Computed values

According to r2SCAN+rVV10//rev-vdW-DF2, N2O* dissociation to NO* + N* at the (111) surface of nickel (remark: not checked against measurements) has an energy of reaction with all species adsorbed separately of -1.28 eV.
At the RPBE//rev-vdW-DF2 level, the reaction SiH4* + F* → SiH3* + HF* on Si-terminated C54-TiSi2(111) (remark: not checked against measurements; a pose with a barely broken bond is lower) shows an energy of reaction with all species adsorbed separately of 0.87 eV.
At the RPBE//r2SCAN+rVV10 level, the reaction C4H7O* → C3H7* + CO* at a full inhibitor layer of butanoic acid (bound by nPrCOOH → C4H7O* + O* + ½ H2; 3.9 per nm²) on bare Mo(110) (1.54 nm² cell) (remark: r2SCAN+rVV10 missed its lab check on layers' densities and losses; the products may lie far above their lowest places) shows an energy change of reaction, with the products still adsorbed of 1.54 eV.
According to RPBE//rev-vdW-DF2, cyclo[C(CHC)CH(O)CHCHCHCH](ads) + O(ads) → cyclo[C(CHC)CH(O)CCHCHCH](ads) + OH(ads) on Ru(10-15) (remark: not checked against measurements) has an energy of reaction with all species adsorbed separately of 1.17 eV.
At the RPBE//rev-vdW-DF2 level, loss of a C atom from CNH2* to the Rh(111) surface, leaving NH2* + C* (remark: not checked against measurements) shows an energy of reaction with all species adsorbed separately of 0.52 eV.
According to ωB97M-V//r2SCAN+rVV10, the reaction O-H* + SiHCl3 → O-SiCl3* + H2 on OH-terminated amorphous SiO2 (4.1 OH nm⁻²) (lateral cell area: 1.45 nm²) (remark: not checked against measurements; one patch of a glass that a learned potential made; the slab has a lower form) has a reaction energy from the separated reactants to the adsorbed products of -1.20 eV, a reaction energy between isolated reactants and isolated products of -1.14 eV and an energy cost of desorbing the volatile by-product of 0.06 eV.
According to optB88-vdW//r2SCAN+rVV10, the reaction [CHO2]* + MoO2Cl2 → Cl* + [CHO2]MoO2Cl at a full inhibitor layer of HCOOH (bound by HCOOH + NH2* → CHO2* + NH3; 4.3 per nm²), less one molecule per cell, on a-Si3N4 surface bearing 4.3 NH2 groups and 4.3 NH groups per nm² (lateral cell area: 1.16 nm²) (remark: not checked against measurements; its edge-sharing tetrahedra may be unusually reactive; one patch of a glass that a learned potential made; the separated products may be too high; the slab has a lower form) has a reaction energy between isolated reactants and isolated products of 0.58 eV.
At the optB88-vdW//rev-vdW-DF2 level, dissociation of adsorbed C2H2 into 2 adsorbed CH on the Al/Rh-terminated RhAl(110) surface (remark: not checked against measurements) shows an energy of reaction with all species adsorbed separately of 1.29 eV.